Simulation summary

With r2SCAN, we obtain for ScCuSi (Pmma) a mass density of 4.68 g/cm³, a cohesive energy of 4.64 eV atom⁻¹ and a total density of states (TDOS) at EF of 0.471 per eV per atom. When ScCuSi (TiNiSi type, Pnma) is measured, the density is 4.81 g/cm³ (X-ray density, X-ray diffraction).
With r2SCAN, we obtain for LiCaSb (Pnma) a net magnetization of 0.00 μB/atom.
Calculations on TaWTe (P4/nmm) with r2SCAN+rVV10 yield an atomic volume of 20.6 Å3/atom.
Calculations on Ra2SbTe2F3 (Aem2) with r2SCAN+rVV10 yield a calculated smallest direct gap of 0.67 eV.